r²SCAN and r²SCAN+rVV10 gives Ba2MgAsP (Cmc21) (remark: signs depend on the cell's orientation) an electronic part of the linear electro-optic coefficient r33 of -1.73 pm/V, an electronic part of the linear electro-optic coefficient r23 of 0.43 pm/V, an electronic part of the linear electro-optic coefficient r42 of 0.39 pm/V, an electronic part of the linear electro-optic coefficient r13 of 0.85 pm/V and an electronic part of the linear electro-optic coefficient r51 of 0.83 pm/V.
r2SCAN meta-GGA gives RbNd2CuS4 (Cmcm) an average on-site harmonic force constant for rubidium of 35 N/m, an average on-site harmonic force constant for neodymium of 127 N/m, an average on-site harmonic force constant for copper of 50 N/m and an average on-site harmonic force constant for sulfur of 102 N/m.
r2SCAN meta-GGA predicts that Cd2GeAs4 (Pnma) (at 600 K) has a lattice thermal conductivity (kL) of 1.4 W m⁻¹ K⁻¹, an isotopically pure lattice thermal conductivity of 1.5 W m⁻¹ K⁻¹, a lattice thermal conductivity κL for 100 nm grains of 0.95 W m⁻¹ K⁻¹, a phonon thermal diffusivity of 0.88 mm²/s, a volumetric heat capacity at constant volume of 1.65 MJ/(m³ K) and a heat-capacity-weighted anharmonic phonon linewidth as a percentage of frequency of 4.0.
r2SCAN meta-GGA gives Ag3P2O7 (Imma) an average on-site harmonic force constant for silver of 106 N/m, an average on-site harmonic force constant for phosphorus of 914 N/m and an average on-site harmonic force constant for oxygen of 324 N/m.
r2SCAN meta-GGA gives Al5P3S3 (Pmm2, orthorhombic) a wavenumber of the highest-lying longitudinal polar phonon of 555 1/cm.
r2SCAN meta-GGA gives Bi5CuS8 (C2, monoclinic) an ε∞ of 13.3, an ionic contribution to the dielectric constant of 83.2, a refractive index (RI) of 3.64, an optical anisotropy Δn of 0.495, a normal-incidence reflectance below the band gap of 0.324 and an electronic polarisability of 66.5 Å³ per formula unit.
r²SCAN + spin-orbit coupling gives n-type carriers in Pr2Ti2O5S2 (I4/mmm, tetragonal) (remark: The undoped crystal's own electrons and holes change the coefficient by 10 μV/K or more up to 10¹⁸ per cm³ at 900 K, and the second set's often at heavier doping and lower temperature too. Those values hang on the gap, and on giving electrons and holes the same relaxation time. r2SCAN usually makes a gap too narrow. In the DFT code and without spin-orbit coupling, HSE06 gives these bands a gap of 2.05 eV) a 900 K Seebeck coefficient when doped to 1e+18 carriers per cubic centimeter of -638 μV K⁻¹, a 900 K Seebeck coefficient when doped to 1e+19 carriers per cubic centimeter of -474 μV K⁻¹, a 900 K Seebeck coefficient when doped to 1e+20 carriers per cubic centimeter of -276 μV K⁻¹ and a 900 K Seebeck coefficient when doped to 1e+21 carriers per cubic centimeter of -93 μV K⁻¹.
In experiments on Si3N4 (P63/m), the thermal conductivity is 30 W/(m K) (ceramic, hot-pressed with sintering aids). r2SCAN meta-GGA predicts that β-Si3N4 (at T = 300 K) has a lattice thermal conductivity (kL) of 200 W m⁻¹ K⁻¹, an isotopically pure lattice thermal conductivity of 210 W m⁻¹ K⁻¹, a lattice thermal conductivity κL for 100 nm grains of 65 W m⁻¹ K⁻¹, a phonon thermal diffusivity of 96 mm²/s, a volumetric heat capacity at constant volume of 2.09 MJ/(m³ K) and a heat-capacity-weighted anharmonic phonon linewidth as a percentage of frequency of 0.17.
r²SCAN + spin-orbit coupling gives holes in HfSnO4 (Cmmm) a 600 K Seebeck coefficient when doped to 1e+18 carriers per cubic centimeter of 662 μV K⁻¹, a 600 K Seebeck coefficient when doped to 1e+19 carriers per cubic centimeter of 465 μV K⁻¹, a 600 K Seebeck coefficient when doped to 1e+20 carriers per cubic centimeter of 271 μV K⁻¹ and a 600 K Seebeck coefficient when doped to 1e+21 carriers per cubic centimeter of 110 μV K⁻¹.
r²SCAN+rVV10 predicts that Cd2ZnTe2Se (Cmc21, orthorhombic) has an ω_max of 223 1/cm, a highest zone-centre LO frequency of 223 1/cm, an average phonon frequency ⟨ω⟩ of 117 1/cm, a Debye temperature from the mean phonon frequency of 225 K, a maximum phonon gap width Δω_max of 0 1/cm and a zero-point energy (ZPE) of 21.8 meV/atom.
r2SCAN meta-GGA predicts that BaGaPO (P3m1, trigonal) (at T = 300 K) has a cubic anharmonicity of the forces at classical thermal amplitudes as a percentage of the harmonic term of 19, a percentage share of four-phonon interactions in the scattering of heat-conducting phonons of 10 and an off-diagonal contribution to lattice thermal conductivity in percent of 2.
r2SCAN meta-GGA gives GeSi7O16 (P3121) an αV/3 at 300 K of 7.0 10⁻⁶/K, a mean coefficient of linear thermal expansion from 300 to 1000 K of 8.8 10⁻⁶/K, a full-QHA average linear expansion coefficient α at 300 K of 7.1 10⁻⁶/K, a thermodynamic Gruneisen parameter (300 K) of 0.43, a thermal pressure coefficient at 300 K of 0.83 MPa/K and a volumetric expansion from zero-point vibrations relative to the static lattice of 0.91 % of volume.
HSE06 + spin-orbit coupling predicts that valence-band holes in YNbN2 (P63/mmc, hexagonal) has a peak τ-scaled power factor σS²/τ at 300 K of 3.0 ×10¹⁰ W/(m K² s), a peak τ-scaled power factor σS²/τ at 600 K of 7.8 ×10¹⁰ W/(m K² s) and a peak τ-scaled power factor σS²/τ at 900 K of 13 ×10¹⁰ W/(m K² s).
r2SCAN meta-GGA gives GdWO4Cl (C2/m) a ΔE_hull of 0.0 meV/atom, a cohesion energy of 6.33 eV atom⁻¹, a density ρ of 5.83 g/cm^3 and a ΔEf with SOC of -2.801 eV atom⁻¹.
r²SCAN+rVV10 gives SrGa2Se2S2 (Cccm, orthorhombic) (at T = 600 K) a lattice thermal conductivity along the a axis within a single 100 nm grain of 1.9 W m⁻¹ K⁻¹, a lattice thermal conductivity along the b axis within a single 100 nm grain of 0.98 W m⁻¹ K⁻¹ and a phonon thermal conductivity in the c direction inside one 100 nm grain of 0.89 W m⁻¹ K⁻¹.
r²SCAN+rVV10 gives ThCl4 (I41/a) (at 600 K) a κ_lat (a axis) of 0.79 W m⁻¹ K⁻¹, a κph ∥ b of 0.79 W m⁻¹ K⁻¹ and a phonon thermal conductivity parallel to c of 1.5 W m⁻¹ K⁻¹.
r²SCAN+rVV10 predicts that GaS2 (P-1, triclinic) (at T = 300 K) has a median vg (heat carriers, highest-κ direction) of 2.1 km s⁻¹ and a median lifetime of the phonons responsible for heat conduction along the easiest heat-flow direction of 10 ps.
HSE06 + spin-orbit coupling gives n-type carriers in BiGa2S4 (P4/nnc, tetragonal) a 300 K Seebeck coefficient when doped to 1e+18 carriers per cubic centimeter of -662 μV K⁻¹, a 300 K Seebeck coefficient when doped to 1e+19 carriers per cubic centimeter of -463 μV K⁻¹, a 300 K Seebeck coefficient when doped to 1e+20 carriers per cubic centimeter of -263 μV K⁻¹ and a 300 K Seebeck coefficient when doped to 1e+21 carriers per cubic centimeter of -56 μV K⁻¹.
r²SCAN + spin-orbit coupling predicts that valence-band holes in ordered Sn0.25Ge0.75O2 (Immm, orthorhombic) has a 300 K Seebeck coefficient when doped to 1e+18 carriers per cubic centimeter of 538 μV K⁻¹, a 300 K Seebeck coefficient when doped to 1e+19 carriers per cubic centimeter of 341 μV K⁻¹, a 300 K Seebeck coefficient when doped to 1e+20 carriers per cubic centimeter of 159 μV K⁻¹ and a 300 K Seebeck coefficient when doped to 1e+21 carriers per cubic centimeter of 47 μV K⁻¹.
HSE06 + spin-orbit coupling gives electrons in Ag2ZnSnTe3S (Cm) a 900 K Seebeck coefficient when doped to 1e+18 carriers per cubic centimeter of -169 μV K⁻¹, a 900 K Seebeck coefficient when doped to 1e+19 carriers per cubic centimeter of -261 μV K⁻¹ and a 900 K Seebeck coefficient when doped to 1e+20 carriers per cubic centimeter of -155 μV K⁻¹.
r²SCAN+U and HSE06 predicts that Ca2TaMoO6 (C2/m, monoclinic) has an ε∞ of 4.82, an ionic contribution to the dielectric constant of 19.3, a refractive index (RI) of 2.19, an optical anisotropy Δn of 0.041, a normal-incidence reflectance below the band gap of 0.140 and an electronic polarisability of 16.6 Å³ per formula unit.
r²SCAN+rVV10 predicts that Cs3Sb2Br9 (P-3m1) has a √⟨u²⟩ per Cartesian component for Cs at 0 K of 0.057 angstrom, a √⟨u²⟩ per Cartesian component for Sb at 0 K of 0.042 angstrom and a √⟨u²⟩ per Cartesian component for Br at 0 K of 0.061 angstrom.
HSE06 + spin-orbit coupling predicts that electrons in PbSe (P63mc) has a peak τ-scaled power factor σS²/τ at 300 K of 13 ×10¹⁰ W/(m K² s), a peak τ-scaled power factor σS²/τ at 600 K of 34 ×10¹⁰ W/(m K² s) and a peak τ-scaled power factor σS²/τ at 900 K of 60 ×10¹⁰ W/(m K² s).
r2SCAN meta-GGA gives ordered ZnSe0.5S0.5 (P-4m2, tetragonal) a slope of Eg(T) at 300 K from lattice expansion alone of -0.11 meV/K, an implicit (lattice dilation) part of the zero-point bandgap correction of -22 meV and a thermal expansion (TE) correction to the static-lattice bandgap at 300 K of -41 meV.